First-principles data

formula, symmetry, system, functional, result
TaWAl6, C2/m, -, PET-MAD-S 1.6 (machine-learned potential), average volume per atom 15.2 Å³ per atom
ordered AlTe₀.₅Se₀.₅, "R3m, #160", -, HSE06@PBE, calculated band gap Eg 1.44 eV
ordered Mo₀.₂₅W₀.₇₅S₂, "R3m, #160", -2.25% (0001) biaxial strain, PBE+D3(BJ), lattice parameter a 6.171 Å; unit cell dimension c 18.28 Å; ρ 7.471 g cm⁻³; average nearest-neighbor distance 2.391 Å; shortest bond length from S to its first coordination sphere 2.390 Å; longest S bond length in the first coordination shell 2.396 Å
Fe₄HfY, "F4̄3m, #216", spin polarization neglected, PBEsol, average volume per atom 13.7 Å³ per atom